{"formula": "Mg2O7Zn5", "sg": "R3m", "case": "Ga on the Zn site (site 5 of 5), 1 in 15", "xc": "PBE", "substitution energy [eV]": 0.0}
{"formula": "Pb2Se2SnTe", "sg": "C2/m", "case": "Na on the Sn site, 1 in 5", "xc": "r2SCAN", "remark": "doubtful", "substitution energy [eV]": -1.4}
{"formula": "BaCaCl2F2", "sg": "P4mm", "case": "Se on the F site, 1 in 8", "xc": "SevenNet-0 (machine-learned potential)", "remark": "doubtful", "substitution energy [eV]": 5.1}
{"formula": "GeSi2", "sg": "P-3m1", "case": "Ga on the Ge site, under +1% of biaxial strain in the (0001) plane ({111} on the underlying cubic axes), 1 in 8", "xc": "r2SCAN", "remark": "doubtful: it includes the strain energy of another functional's geometry", "substitution energy [eV]": 0.5}
{"formula": "Al5N6Sc", "sg": "Cm", "case": "C on the N site (site 5 of 6), 1 in 18", "xc": "SevenNet-0 (machine-learned potential)", "substitution energy [eV]": 3.4}
{"formula": "CHfN2Zr2", "sg": "P3m1", "case": "Ti on the Hf site, 1 in 4", "xc": "PET-OMAD-S (machine-learned potential)", "substitution energy [eV]": 0.4}
{"formula": "CsCl-type RuSi", "case": "vanadium on the Si site, 1 in 16", "xc": "PW91", "remark": "doubtful: it includes the strain energy of another functional's geometry", "substitution energy [eV]": 0.5}
{"formula": "F2NaTl", "sg": "R-3m", "case": "Pb on the Na site, 1 in 7", "xc": "LDA", "remark": "doubtful: it includes the strain energy of another functional's geometry", "substitution energy [eV]": 2.1}